DFT results

Within PBEsol with a finer k-mesh on r2SCAN+rVV10 geometries, a ferroelectric o-phase (Pca21) HfO2 (001) layer between two grounded Mo (110) contacts (8 cation planes thick, bcc Mo strained to fit the film, abrupt single-domain model, polarization counted from cubic fluorite, with 1/2 O added for each outermost cation at its top interface, polarized toward the top interface) (remark: not checked against measurements; includes any change in the interface's reconstruction) is found to have a formation energy of the O-rich interface from the stoichiometric one, referenced to O2 at 0 K without correction of -4.07 eV per O added.
a shorted capacitor of polar (Pca21) Hf0.5Zr0.5O2 (111) between Rh(111) electrodes (6 cation planes thick, ordered alloy, fcc Rh strained to fit the film, abrupt single-domain model, polarization counted from cubic fluorite, with 1 O added for each outermost cation at its top interface, polarized away from the top interface) was studied in LDA on r2SCAN+rVV10 geometries (remark: not checked against measurements; includes any change in the interface's reconstruction), where its formation energy of the O-rich interface from the stoichiometric one, referenced to O2 at 0 K without correction equals -1.84 eV per O added.